Simulation summary

LAK on r2SCAN geometries predicts that a Ga atom (neighbours O at 1.83, 1.83, 1.87 and 1.90 Å; nearest metal Ga at 2.89 Å; 3.46 Å from the defect) at interstitial H (charge +1; as a hydroxyl; nearest metals Ga at 2.3 Å, Ga at 2.4 Å, Ga at 2.6 Å, Zn at 2.6 Å and Ga at 3.1 Å) in amorphous gallium-zinc oxide (5:1 Ga:Zn) (remark: such values missed their lab check; a learned potential made the glass) has a C_Q(⁷¹Ga) of 24.0 MHz and a quadrupole asymmetry parameter η of 0.53.

RPBE//rev-vdW-DF2 predicts that Al(C$_2$H$_5$)F(ads) → AlF(ads) + C$_2$H$_5$(ads) on NiAl(100) with Al termination has an activation energy (E$_a$) relative to the adsorbed reactant state of 0.61 eV.

ωB97X-D3(BJ) predicts that the entrance-channel complex of the gas-phase AlH(CH$_3$)$_2$ + CH$_3$SH → Al(CH$_3$S)(CH$_3$)$_2$ + H$_2$ protolysis (total electron spin 0) has an interatomic distance for the H-H bond made in the reaction of 3.04 Å and a MBO(H–H) for the bond made in the reaction of 0.00.

RPBE on r2SCAN geometries predicts that Sc diffusion via vacancies in IrAl (Pm$\bar{3}$m, cubic) (substituting for Al, as a complex with a vacant Al site) (remark: the same calculation in r2SCAN missed its lab check) has an activation energy for diffusion with a frozen-in vacancy concentration of 2.83 eV.

ωB97M-V//r2SCAN+rVV10 gives the reaction C2H5* + H* → C2H6(g) (recombinative desorption) at two top atoms that face each other across a trough (In-C2H5 and P-H) on otherwise clean InP(110) surface (1.47 nm² simulation cell) (remark: not checked against measurements) a reaction energy including product desorption of -0.46 eV, a ΔE(ads. products), pre-desorption reaction energy of -0.79 eV and a product desorption energy of 0.33 eV.

r2SCAN ΔSCF on r2SCAN+rVV10 geometries gives a surface N atom (bonded to 2 H and Al, and to Al of the adsorbate; donating 2 H bonds to N; 0.2 Å above the adsorbate-free surface's top heavy atom) beside intact adsorbed AlMe2Cl on AlN(10$\bar{1}$0) fully covered with Al-NH$_2$ and N-H groups (one NH$_2$ per top Al, one H per top N) (θ = 1.08 nm⁻²) (remark: its lab check passed, but had no case like this) a N 1s BE (vs. E$_{vac}$ of the adsorbate-free surface, one-point calibration to experiment) of 402.67 eV, a nitrogen 1s core-electron binding energy shift (ΔCEBE) from the same level in the substrate of 1.80 eV, an initial-state term of ΔE$_B$(N 1s) relative to the substrate line of 0.90 eV and a final-state (screening) contribution to the N 1s binding energy shift from the substrate line of 0.90 eV.

PBEsol on rescaled r2SCAN geometries predicts that a freestanding 0.39-nm-thick (111)-oriented thin film of TaC (Fm$\bar{3}$m, cubic) (3-atomic-layer slab with two Ta-terminated surfaces) (remark: not checked against measurements) has a formation energy per atom relative to the bulk compound at 0 K (chemical potential of excess atoms taken from tantalum metal) of 0.843 eV atom⁻¹ and an E$_{excess}$/A$_{nominal}$ at 0 K (surplus atoms vs. metallic Ta) of 2.37 J/m².

rev-vdW-DF2 predicts that the band of the rock of NH2 bonded to two Si (one mode per cell) at the reacting site after the step N-MoF5* + N2H4 → N-MoF4(NHNH2)* + HF (earlier: MoF6 binds at N-H and loses F as HF; one surface proton had also moved) on β-Si3N4(0001) with 6.0 NH2 and 6.0 NH per nm² (1.5 nm² cell) (remark: such values missed their lab check in r2SCAN+rVV10; the product may have lower forms; less sure, as it couples to atoms that were held) has a harmonic frequency of 756 1/cm.

transition-state theory on r2SCAN+rVV10 with RPBE's prefactor predicts that a single Au adatom at a close-packed step of fcc Co(100) (remark: this method missed its lab check on barriers) has an on-terrace surface-diffusion hopping rate per path at 25 °C of 210000 s⁻¹, an on-terrace surface-diffusion hopping rate per path at 100 °C of 5e+06 s⁻¹, an on-terrace surface-diffusion hopping rate per path at 250 °C of 1.8e+08 s⁻¹ and an on-terrace surface-diffusion hopping rate per path at 400 °C of 1.3e+09 s⁻¹.

r²SCAN gives O-substituted wurtzite Al$_{0.75}$Sc$_{0.25}$N (anion-site fraction 6.25%) with compensating cation vacancies (cation-site fraction 2.08%) ((0001)-oriented film at -1% epitaxial strain, biaxial, one Al$_{35}$Sc$_{12}$N$_{45}$O$_3$ special quasirandom structure, uniform switching through the hexagonal layered (h-BN-type) phase) (remark: the same calculation in r2SCAN+rVV10 missed its lab check; real films switch at far lower fields) an intrinsic coercive field from the maximum slope of the switching path, forward of 32.3 MV/cm and an ideal coercive field from the steepest point of the switching energy profile, backward of 30.9 MV/cm.

r²SCAN gives 3C-SiC (F-43m) containing 1.5×10²¹ cm⁻³ of substitutional S_Si (3.12% of the Si sublattice) (r2SCAN cell size and shape kept as before doping, periodically spaced neutral dopants, local point group 3m) (remark: not checked against measurements) a linear lattice strain per unit dopant concentration of 0.62 Å3 and a calculated strain-only band gap change ΔE$_g$ on doping of 0.002 eV.

HSE06 ΔSCF gives a Zn atom (bonded to 4 O at 1.91 to 2.05 Å; 1.7 Å from the defect's centre; 5.2 Å into the amorphous In3GaZn2O8 from the interface) at an O vacancy (charge +2; 5.2 Å into the amorphous In3GaZn2O8 from the interface) in a stack of amorphous Al2O3 on amorphous In3GaZn2O8 (remark: atoms' shifts narrowly missed their lab check; one small model of the interface; includes a wider rearrangement of the stack) a ΔBE (Zn 2p, same atom, with defect minus without) of 0.62 eV.

PBE0-D3(BJ)/SMD//B3LYP-D4 with no outer waters gives the aqueous equilibrium [Sb(OH)4]⁻ + C6H8O7 ⇌ [Sb(C6H4O7)(H2O)2]⁻ + 2 H2O (ligand, in any protonation state: citrate) (remark: not checked against measurements, and ωB97M-V/SMD's mean absolute error on binding constants is 9.3 log units) a log K$_{eq}$ at 25 °C of 15.4.

HSE predicts that F on O's site next to La on Hf's site in HfZrO4 (Pc) (polar orthorhombic phase, Hf and Zr in alternate (001) planes, charge +1, spin 1/2, on the O site with 1 Hf and 2 Zr at a mean 2.11 Å, about C1 symmetry, nucleus: La with 7 O at 2.29 to 2.98 Å and 1 F at 2.45 Å, part of the defect, 2.32 Å from the atom with the most spin) (remark: a lower, rearranged state exists) has an atomic spin population (Voronoi partitioning) of 0.032 electrons, a site-projected net spin of s character (PAW sphere) of 0.003 electrons, a p contribution to the site's PAW-sphere spin magnetisation of 0.019 electrons, a d-projected spin magnetization within the atom's PAW sphere of 0.008 electrons and an atomic f spin population ρ$_f$ (PAW sphere) of 0.005 electrons.

harmonic transition-state theory on RPBE//rev-vdW-DF2 predicts that the reaction Al(CH3)2Cl* → Al(CH3)Cl* + CH3* on Al/Sc-terminated Al3Sc(111) precovered with 2.5 (MeCp) per nm² (periodic surface cell of 2.03 square nanometres) (remark: the surface itself rearranges; the layer rearranges into a higher form than its reference, and a lower one may exist; may include a further rebuilding of the surface; any barrier to entering the layer is left out; may be too fast, as any rise to the separated fragments isn't counted) has a log10 of the unblocked reaction probability per gas-surface encounter at 300 °C (no blocking by the layer) of -18.1.

r²SCAN predicts that a Zn atom (bonded to 4 O; 3.82 Å from the defect) at an O vacancy with one H 4.0 Å away (charge -1; as H on metal; the missing O was bonded to 2 Ga and 2 Zn; the metals nearest to the vacant site are Ga at 1.3 Å, Zn at 1.8 Å, Zn at 2.1 Å, Zn at 3.2 Å and Zn at 3.4 Å) in amorphous gallium-zinc oxide (1:1 Ga:Zn) (remark: such values missed their lab check; a learned potential made the glass; metals trap two of the electrons; the sign means little, as η is near 1) has a QCC C_Q for Zn-67 of 11.0 MHz and a quadrupole asymmetry parameter η of 0.90.

TASK predicts that an O vacancy with 2 neighbouring La substituted for 2 Hf, in the near-interface region of the monoclinic HfO$_2$(001)/amorphous SiO$_2$ stack (0.2 Å from interface 1, on the monoclinic HfO$_2$ side) (remark: one site in one model; the defect moves or rebonds away from this site; the same calculation in HSE06 missed its lab check) has an ε(0/-2) − E$_{VBM}$ (monoclinic HfO$_2$) of 4.52 eV.

rev-vdW-DF2 gives SnSSe(Se-Sn-S)/HfSe$_2$, halfway between AbC AbC and AbC BcA, SnSSe on top and its atoms listed from the bottom (stacking order: bottom → top, anions: uppercase, in-plane lattices: strained to match) (remark: not checked against measurements; sensitive to the choice of valence shells) an energy difference ΔE from the AbC AbC configuration of 23.12 meV per unit cell and an interlayer distance between facing atomic planes of 3.175 Å.

r2SCAN ΔSCF on r2SCAN+rVV10 geometries gives a surface In atom (bonded to 6 O; 1.7 Å below the adsorbate-free surface's top heavy atom) beside reacted HCl (split into Cl (on In) and H (on O)) on hydroxylated cubic bixbyite In$_2$O$_3$(111) (3.4 bridging OH/nm²) (θ = 0.56 nm⁻²) (remark: its lab check passed, but had no case like this; its calibration, in a metal, may not carry over; other products may be lower) an In 3d5/2 BE (vs. E$_{vac}$ of the adsorbate-free surface, one-point calibration to experiment) of 448.64 eV.

LDA predicts that wurtzite AlN with Ca on 16.7% of the cation sites and Ti on 16.7% of the cation sites ((0001) film at -3% biaxial strain, one quasi-random Al32Ca8Ti8N48 cell, uniform polarization reversal through the layered hexagonal structure) (remark: not checked against measurements) has a polarization switching barrier of 511.1 meV per formula unit, a ΔE(reversed − initial), same dopant site occupancy of -6.2 meV per formula unit and a ferroelectric polarization P$_s$ along c, half of the total reversal 2P_s of 135.7 μC cm⁻².

r2SCAN on HSE06 geometries gives the La-vacancy pair (LaZr–VO) in zircon-type ZrSiO$_4$ (charge +2, spin 1/2, about C1 symmetry, nucleus: Zr with 8 O at 2.05 to 2.31 Å, 2.12 Å from the atom with the most spin) (remark: the defect's images may have set the spin's place; the isotropic part lacks core polarization; in a test radical the isotropic part was over 25% off the all-electron value) a ⁹¹Zr anisotropic hyperfine coupling constant b (A∥ = a + 2b) of 0.44 MHz.

GGA-PBEsol predicts that polar orthorhombic (Pca21) ZrO2 with V on 6.25% of the cation sites and N on 3.12% of the anion sites (stress-free, one quasi-random Zr30V2O62N2 cell, lowest unconstrained path found for polarization reversal in 32 formula units) (remark: not checked against measurements) has a polarization switching barrier of 20.5 meV per formula unit.

DD-PBE0 gives an O vacancy occupied by a single H atom in amorphous In-Hf-Zn-O (In:Hf:Zn = 3:1:2) (averaged over sites, E$_F$ = CBM, ½O$_2$ and ½H$_2$ references) (remark: a learned potential made the glass; not checked against measurements; some of its traps are shallow in r2SCAN, and may ionise in a larger cell; at some sites another trap is over 1 eV lower) a ΔE$_f$ (charge -1) of 4.05 eV.

LAK on r2SCAN geometries gives a Zn atom (bonded to 4 O; 3.42 Å from the defect) at an O vacancy (charge +2; the missing O was bonded to 3 Ga; nearest metals Ga at 2.7 Å, Ga at 2.7 Å, Ga at 3.3 Å, Zn at 3.3 Å and Ga at 3.3 Å) in amorphous gallium-zinc oxide (2:1 Ga:Zn) (remark: such values missed their lab check; a learned potential made the glass) a QCC C_Q for Zn-67 of 17.6 MHz.

r²SCAN predicts that an In atom (bonded to 5 O and 1 H; to 5 O without the defect; 2.18 Å from the defect) at interstitial H (charge -1; as H on metal; nearest metals Zn at 1.6 Å, In at 2.2 Å, Zn at 2.4 Å, Zn at 3.1 Å and In at 3.3 Å) in amorphous indium-zinc oxide (1:2 In:Zn) (remark: not checked against measurements; a learned potential made the glass; usually not the lowest form at this charge; without the cell's charged background, about 0.2 eV higher per unit of positive charge; with the core hole its sign may differ) has an initial-state chemical shift of the In 1s binding energy from its mean in the defect-free film of -0.10 eV and a ΔE$_B$(In 1s, initial state) with respect to the same site in the defect-free cell of -0.17 eV.

PBEsol at r2SCAN's lattice predicts that the Ta-H pair (Ta$_{Hf}$–H$_{i}$) in polar orthorhombic HfO$_2$ (Pca2$_1$, orthorhombic) (charge -2, C1 symmetry, local vibrational mode: the highest of 3) has a harmonic vibrational frequency of 1847 1/cm.

r2SCAN+rVV10 predicts that orthorhombic HfO$_2$ (Pbcn, nonpolar) doped with 3.12 cation% La and 1.56 anion% H (zero pressure, one Hf$_{31}$LaO$_{63}$H SQS) has a V/N$_{cation}$ of 36.63 Å3.

HSE gives a Ti substitutional on Cd (TiCd) in CdTe (remark: this method missed its lab check on levels) an emission FWHM at 300 K for electron capture in charge state +1 of 0.25 eV.

HSE gives H_i near the interface of Al$_{0.25}$Ga$_{0.75}$As grown pseudomorphically on GaAs(001) (5.6 Å into the Al0.25Ga0.75As from interface 1, bonded to 1 As + 1 Ga at charge +1, bonded to 1 Al at charge -1) (remark: one site in one model; its depth differs with its charge; this method missed its lab check; includes rebonding) a ΔQ = (Σ m$_i$ ΔR_i²)^½ between charge states +1 and -1 of 8.6 amu^½ Å.

HSE06 on r2SCAN geometries gives an extra Co atom in amorphous Ta2O5 (Fermi level at mid-gap) (remark: not checked against measurements; a learned potential made the glass) an equilibrium charge state of 2 e.

r2SCAN+rVV10 gives tetragonal SrTiO$_3$(001) in a reconstructed, hydroxylated SrO-terminated form with OH shared between two Sr and lattice OH, after F substitution of 5.0 OH nm⁻² (in-plane supercell area: 1.21 nm2) an E$_{vac}$(modified) − E$_{vac}$(unmodified), each relative to the potential deep in the slab of 1.34 eV.

DD-PBE0 on HSE06 geometries gives the Nb-Si pair (NbZr–SiZr) in monoclinic ZrO$_2$ (P2$_1$/c, monoclinic) (0 charge state, S = 1/2, symmetry close to C1) a total spin population on the Nb atoms of 0.74 electrons, a total spin population on the O atoms of 0.20 electrons, a total spin population on the Si atoms of 0.00 electrons and a total spin population on the Zr atoms of 0.07 electrons.